DFT results

With r2SCAN+rVV10, we obtain for orthorhombic Y5CoSb2 (space group Pnma) a bulk modulus K of 64 GPa.
With r2SCAN, we obtain for orthorhombic Ba2YCu4O8 (space group Cmmm) a bulk modulus K of 118 GPa. Experiment gives Ba2YCu4O8 (Cmmm) a bulk modulus of 120 GPa (adiabatic).
With r2SCAN, we obtain for orthorhombic Zr3RhO (space group Cmcm) a bulk modulus K of 167 GPa.
Calculations on monoclinic MgSn(SO4)2 (space group C2/m) with r2SCAN yield a bulk modulus K of 60 GPa.
With r2SCAN, we obtain for Heusler TbCu2In a bulk modulus K of 96 GPa.
Calculations on C10H14CoN8O2 (space group P-1) with r2SCAN+rVV10 yield a bulk modulus K of 17 GPa.
Calculations on TaNb2VSe8 (space group R3m) with r2SCAN+rVV10 yield a bulk modulus K of 45 GPa.
Calculations on cubic YCu4Co3O12 (space group Im-3) with r2SCAN+U yield a bulk modulus K of 210 GPa.
Calculations on orthorhombic Mg3MnN4 (space group Pmn21) with r2SCAN yield a bulk modulus K of 134 GPa.
Calculations on orthorhombic Nb5Ge (space group Cmmm) with r2SCAN yield a bulk modulus K of 177 GPa.
With r2SCAN, we obtain for AlHf4N3 (space group P63/mmc) a bulk modulus K of 205 GPa.
With r2SCAN+U, we obtain for trigonal Ba3NiGe2O8 (space group P-3m1) a bulk modulus K of 98 GPa.
With r2SCAN+rVV10, we obtain for monoclinic C4H9NO4S (space group Pc) a bulk modulus K of 17 GPa.
With r2SCAN, we obtain for rhombohedral Y3HfAl8 (space group R3m) a bulk modulus K of 94 GPa.
Calculations on rhombohedral Ni2Fe3V(PO4)6 (space group R3) with r2SCAN+U yield a bulk modulus K of 144 GPa.
With r2SCAN, we obtain for Nb2Co2AlSb (space group I-42d) a bulk modulus K of 173 GPa.
Calculations on tetragonal Sc2HfZn3 (space group P4/mmm) with r2SCAN yield a bulk modulus K of 94 GPa.
With r2SCAN, we obtain for cubic BaB6 (space group Pm-3m) a bulk modulus K of 150 GPa.
With r2SCAN, we obtain for tetragonal MgHfZn (space group P4/nmm) a bulk modulus K of 72 GPa.
Calculations on orthorhombic Dy2SnS5 (space group Pbam) with r2SCAN yield a bulk modulus K of 86 GPa.
Calculations on Dy2Rh3Ge5 (space group Ibam) with r2SCAN yield a bulk modulus K of 139 GPa.
With r2SCAN, we obtain for cubic HfFeRhGa (space group F-43m) a bulk modulus K of 174 GPa.
Calculations on Cs2NaC6N9 (space group P63/m) with r2SCAN yield a bulk modulus K of 16 GPa.
With r2SCAN, we obtain for cubic LiNbRhIn (space group F-43m) a bulk modulus K of 149 GPa.
Calculations on tetragonal ErSi2 (space group I41/amd) with r2SCAN yield a bulk modulus K of 96 GPa.
With r2SCAN+rVV10, we obtain for tetragonal BaMgBi2 (space group I4/mmm) a bulk modulus K of 35 GPa.
Calculations on TiIrPtGa (space group I-4m2) with r2SCAN yield a bulk modulus K of 235 GPa.
Calculations on hexagonal Zr2Co3Si (space group P63/mmc) with r2SCAN yield a bulk modulus K of 195 GPa.
Calculations on In4SnS4 (space group Pa-3) with r2SCAN+rVV10 yield a bulk modulus K of 33 GPa.
With r2SCAN, we obtain for triclinic ZnMoO4 (space group P-1) a bulk modulus K of 73 GPa.
Calculations on monoclinic BaWS4 (space group P21/c) with r2SCAN+rVV10 yield a bulk modulus K of 29 GPa.
With r2SCAN+rVV10, we obtain for orthorhombic Sr2CaTe3 (space group Immm) a bulk modulus K of 38 GPa.